| Compound | Symmetry | Case | Method | Calculated band gap [eV] | observed |
|---|---|---|---|---|---|
| D023 HfAl3 | - | 10 GPa | LAK | 0.0 | HfAl3 (I4/mmm) at ambient pressure: band gap 0 eV (metallic, no gap) |
| lead bismuth tantalum oxide Pb2BiTaO6 | Amm2, no. 38 | shear strain of +2.25% between the [001] and [100] directions | DFT-HSE06 | 2.6 | - |
| Ba3HfSn2O9 | P4/mmm | -3% biaxial strain in the (001) plane | DFT-PBEsol | 1.8 | - |
| InGa3AlSbAs4 | Cm, no. 8 | - | HSE06@PBE | 0.8 | - |